{"formula": "gaseous LaCp(SH)", "case": "name: (cyclopentadienyl)(sulfanyl)lanthanum", "xc": "ωB97M-V//ωB97X-D3(BJ)", "remark": "not checked against measurements", "ionization energy (adiabatic) [eV]": 4.94}
{"formula": "gaseous BMe(CH2Ph)", "case": "name: (benzyl)(methyl)boron", "xc": "ωB97M-V//ωB97X-D3(BJ)", "remark": "not checked against measurements", "IP_ad (cation rearranges during geometry optimization) [eV]": 5.52}
{"formula": "gaseous Cu(MeCp)2", "case": "name: bis(methylcyclopentadienyl)copper", "xc": "PBE0-D3(BJ)//ωB97X-D3(BJ)", "remark": "not checked against measurements; a ground state's spin is unsure", "ionization energy (adiabatic) [eV]": 6.44}
{"formula": "gaseous WCl4(thf)", "case": "name: tetrachloro(tetrahydrofuran)tungsten", "xc": "ωB97M-V//ωB97X-D3(BJ)", "remark": "not checked against measurements", "ionization energy (adiabatic) [eV]": 7.42}
{"formula": "gaseous Pd(dmap)", "case": "name: (1-dimethylamino-2-propoxo)palladium", "xc": "ωB97M-V//ωB97X-D3(BJ)", "remark": "not checked against measurements", "ionization energy (adiabatic) [eV]": 6.83}
{"formula": "gaseous Se(tBu)2", "case": "name: bis(tert-butyl)selenium", "xc": "ωB97M-V//ωB97X-D3(BJ)", "remark": "not checked against measurements", "ionization energy (adiabatic) [eV]": 7.66}
{"formula": "gaseous Ni(hfac)", "case": "name: (hexafluoroacetylacetonato)nickel", "xc": "ωB97M-V//ωB97X-D3(BJ)", "remark": "not checked against measurements", "ionization energy (adiabatic) [eV]": 8.35}
{"formula": "gaseous Cr(CO)5(OH2)", "case": "name: aquapentacarbonylchromium", "xc": "ωB97M-V//ωB97X-D3(BJ)", "remark": "not checked against measurements; far from the other functionals; the double hybrid and the other functionals disagree", "ionization energy (adiabatic) [eV]": 6.80}